At the rev-vdW-DF2 level, a parallel bilayer of boron phosphide on WS2 midway between AbA Bc and AbA Ca stacking (stacking order: bottom → top, anions: uppercase, in-plane lattices: strained to match) (remark: not checked against measurements; sensitive to the choice of valence shells) shows an energy relative to AbA Bc stacking of 27.59 meV per unit cell and a vertical separation between the closest atomic planes of neighboring layers of 3.461 angstrom.

At the HSE06-D3(BJ) on r²SCAN+rVV10 geometries level, a parallel bilayer of boron phosphide on MoS2 midway between AbA Bc and AbA Ca stacking (stacking order: bottom → top, anions: uppercase, in-plane lattices: strained to match) (remark: not checked against measurements; sensitive to the layer spacing, which this method didn't relax) shows an energy relative to AbA Bc stacking of 34.18 meV per unit cell.